An As atom occupying a C lattice site in zinc blende SiC was studied in HSE06 (remark: a further charge may be stable; this method missed its lab check), where its highest stable charge equals 1 e and its lowest stable charge equals 0.00 e.
Within ωB97M-V//ωB97X-D3(BJ), the gas-phase dissociative electron attachment e⁻ + InMe(nBu) → In(nBu)⁻ + CH3 (remark: not checked against measurements) is found to have a thermochemical threshold energy at 0 K of 1.00 eV.
Within r²SCAN on HSE06 geometries, a N atom occupying an O lattice site next to a N atom occupying an O lattice site in monoclinic HfO$_2$ (charge +2, spin 1, on the O site with 3 Hf at a mean 2.08 Å and the O site with 3 Hf at a mean 2.08 Å, about C1 symmetry, nucleus: N with 1 N at 1.27 Å and 2 Hf at 2.22 to 2.26 Å, part of the defect and with the most spin) (remark: in a test radical the isotropic part was over 25% off the all-electron value) is found to have an isotropic ¹⁴N hyperfine coupling a of 24.0 MHz and an axial ¹⁴N hyperfine coupling b (A∥ = a + 2b) of -11.5 MHz.
the aqueous cleavage of the Si-O bond of Si(OH)3-OSi(OH)3 (a cluster model of SiO2) by water (helped by acetic acid) (3 further explicit waters, etchant at 1 mol/L, associative path) was studied in ωB97M-V/C-PCM//B3LYP-D4 (remark: this method missed its lab check), where its Gibbs energy of the reactant complex relative to the separated reactants (25 °C) equals 7.7 kJ/mol, its Gibbs energy of the first transition state relative to the separated reactants (Si-O forms and 2 H transfers, 25 °C) equals 83.5 kJ/mol, its Gibbs energy of the first intermediate relative to the separated reactants (adduct, 25 °C) equals 74.7 kJ/mol, its Gibbs energy of the second transition state relative to the separated reactants (2 H transfers, 25 °C) equals 90.5 kJ/mol, its Gibbs energy of the second intermediate relative to the separated reactants (adduct, 25 °C) equals 66.7 kJ/mol and its Gibbs energy of the product complex relative to the separated reactants (25 °C) equals 24.8 kJ/mol.